{"compound": "AgYBaS3", "space_group": "Cmcm", "system": "temp. 300 K", "method": "DFT-r2SCAN", "phonon frequency below which 50% of the heat is carried [cm^-1]": 46, "phonon frequency below which 90% of the heat is carried [cm^-1]": 139}
{"compound": "Ni2InSbO6", "space_group": "R3", "system": "at 600 K", "method": "r2SCAN+U", "phonon frequency below which 50% of the heat is carried [cm^-1]": 67, "phonon frequency below which 90% of the heat is carried [cm^-1]": 135}